Simulation summary

[r2SCAN meta-GGA] Ni at the (11-22)[1-100] symmetric tilt grain boundary in hcp Ru, substituting for Ru, 1.06 solute atoms per nm²: shortest Ni–Ru interatomic distance = 2.50 Å, Bader charge on the nickel solute = 0.00 e, change in grain boundary normal expansion with respect to the clean boundary = -0.02 Å